rhombohedral Sr3V2O8(0001)/monoclinic Ta2O5(100) stack
functional: r2SCAN+rVV10 with HSE06 band edges
band offset VBM(Sr3V2O8) − VBM(Ta2O5): 0.50 eV
band offset CBM(Sr3V2O8) − CBM(Ta2O5): 1.04 eV

interface between crystalline MoRu and a-HfO2, with 4.5 O/nm² at the interface
functional: DFT (r2SCAN)
remark: a learned potential made the glass
vacuum work function of the separated metal slab: 5.231 eV
unrelaxed W_sep: 2.347 J/m2

Sc3Si5 contact to Si(110), with Pd segregation
functional: DFT (r2SCAN)
interfacial energy: 0.33 J/m2

C2/c Ta2O5(100) on Fm-3m Pd(111)
functional: r2SCAN+rVV10
remark: an idealized interface; this method failed its lab check
inverse interface capacitance 1/Ci (ions relaxed): -0.7 m²/F
added EOT (electronic + ionic response): -0.2 Å

cubic Y3Al5O12(110)/cubic TiPtGe(110) stack
functional: r2SCAN+rVV10 with HSE06 band edges
band offset VBM(Y3Al5O12) − VBM(TiPtGe): -3.91 eV
band offset CBM(Y3Al5O12) − CBM(TiPtGe): 0.83 eV

Ga in place of Ge at the interface of NiGe(101) on Ge(111), 1.79×10¹⁴ per cm²
functional: DFT (r2SCAN)
remark: the Fermi level reaches a band edge; an idealized interface; this method failed its lab check
change in the conduction-band Schottky barrier with dopant segregation (doped − undoped): 0.10 eV

TaN(10-10) (P-6m2) contact to rhombohedral Bi2Se3(0001)
functional: r2SCAN+rVV10 with HSE06 band edges
remark: this method failed a lab check: a barrier's change between two metals on one substrate
hole injection barrier: 0.40 eV

InSe(0001) (P63/mmc)/rhombohedral La2GeI2(0001) stack
functional: r2SCAN+rVV10 with HSE06 band edges
band offset VBM(InSe) − VBM(La2GeI2): -0.50 eV
band offset CBM(InSe) − CBM(La2GeI2): -0.01 eV